| Crystal | Space group | Case | Method | Surface formation energy [J m⁻²] |
|---|---|---|---|---|
| hexagonal Mo<sub>3</sub>InTe<sub>3</sub> | No. 176 | (0001) surface plane, 4.6 Å film | PBEsol | 0.93 |